DFT results

thermal ALD of Ir on Ir(211) from IrCp(CO)2, then O2 (doses: 10 Pa for 2 s then 100 Pa for 10 s, with 5 s purges) was studied in a mean-field microkinetic model on rev-vdW-DF2 (worse than guessing on published processes) (remark: this model missed its lab check; every site acts as a step edge in the model; the precursor already loosens a ligand as it lands; the model has no sink for the precursor's carbon, so any that stays limits growth; no sign that the precursor is stable; rests on which adsorbates are assumed to crowd each other; the precursor may go on decomposing, so the real window may end far lower; the film may be impure; by-products leave only because the model's crowding weakens their binding; near this end, the outcome rests on a by-product's vapour pressure, which is very unsure), where its top of the ALD temperature window over a 50 to 400 °C sweep equals 400 °C.

Within a mean-field microkinetic model on r2SCAN+rVV10//rev-vdW-DF2 (worse than guessing on published processes), the thermal ALD cycle MoBr₄ / purge / SiH₄ / purge for Mo on Mo(110) (doses: 10 Pa for 2 s then 100 Pa for 10 s, with 5 s purges) (remark: this model missed its lab check; some by-products' volatility is assumed; near this end, the outcome rests on a by-product's vapour pressure, which is very unsure) is found to have a top of the ALD temperature window over a 50 to 400 °C sweep of 400 °C.